Computed values

rearranged bare monoclinic HfO<sub>2</sub>(001) after adsorption of 11.4 HBr/nm², 1.05 nm² supercell by r2SCAN+rVV10 (remark: a rebuilt layer, which a real surface needn't reach; from a provisional projection) => ICOHP_avg,before of retained O–Hf back bonds for surface O that ends up bonded to 1 added H -5.26 eV, mean ICOHP per intact O–Hf back bond in the modified surface, surface O carrying 1 added H -4.22 eV